According to r²SCAN+rVV10, Ag2AlSbSe4 in P1 has a hole effective mass mh* at 18° to the [1−10] axis of 0.54 mₑ, a hole effective mass mh* at 16° to the [10−1] axis of 0.99 mₑ and a hole effective mass mh* at 10° to the [111] axis of 1.7 mₑ.
At the r²SCAN+rVV10 level, CsAgSrBr4 in P2_1/m shows a hole eff. mass (b direction) of 0.57 mₑ, a hole effective mass at 3° from the normal to the bc plane of 8.0 mₑ and a hole mass 3° off the c-axis of 24 mₑ.